DFT results

| Formula | Symmetry | Functional | Remark | Heat of formation [eV/atom] |
|---|---|---|---|---|
| ZnCrF6 | R-3 | HSE | - | -2.6 |
| AgCu₄S₄ | P3̄m1 | AM05 | - | -0.1 |
| MoW₃S₇Te | P3m1 | TM | doubtful: it includes the strain energy of another functional's geometry | -0.8 |
| Ba₃SrGe₂O₈ | Amm2 | LDA | doubtful: it includes the strain energy of another functional's geometry | -2.9 |
| In₅GaP₃Sb₃ | P3m1 | GGA-PBEsol | - | -0.1 |
| VZr₂NbO₈ | Cmm2 | GGA-PBEsol | - | -3.0 |
| Pb5S2Te3 | R-3m | r²SCAN | - | -0.6 |
| FeCo2Cd | P4/mmm | r²SCAN | - | 0.2 |
| TiAgAl | P63/mmc | LDA | - | -0.2 |
| SnSTe | I2₁2₁2₁ | SCAN+rVV10 | - | -0.2 |
| TaRh₅ | Cmmm | r²SCAN+D3(BJ)-ATM | - | -0.4 |
| OsNi₁₂Ga₃ | P4/mmm | r²SCAN | - | -0.2 |
| ScMn₂In₄ | I4/mmm | HSE | - | -0.1 |
| RuAgCu2 | P2/m | r²SCAN | doubtful: it includes the strain energy of another functional's geometry | 0.3 |
| InB2As3 | P63/m | r²SCAN+rVV10 | - | 0.3 |
| Nb₂ZrSe₄Te₂ | P3̄m1 | HSE06+D3(BJ) | doubtful: it includes the strain energy of another functional's geometry | -0.9 |
| V₂ZrPd₄Ge₂Si₂ | Immm | PET-OMat-S (machine-learned potential) | - | -0.5 |
| Cu₃In₂Sb | P4/mmm | RPA@r²SCAN | - | 0.2 |
| Ba7Ga3O2 | Cmmm | r²SCAN | - | -1.1 |
| Fr₂PtF₆ | Fm3̄m | HSE | - | -2.2 |
| Cd₂BiPO₆ | Cmc2₁ | r²SCAN | - | -1.8 |
| SrRhO₆Cl | P312 | SevenNet-0+D3(BJ) (machine-learned potential) | - | -0.7 |
| ScAgZn2 | Fm-3m | r²SCAN | - | -0.3 |
| In₂Pt | I4/mcm | OFR2 | doubtful: it includes the strain energy of another functional's geometry | -0.4 |